Simulation summary

Sc4Nb4Sn3Ge [I4mm] by HISS+SOC (remark: doubtful: the cell and its end members may not have kept one structure) => mixing energy relative to ScNbGe and ScNbSn in the P4/nmm structure 16.65 meV atom⁻¹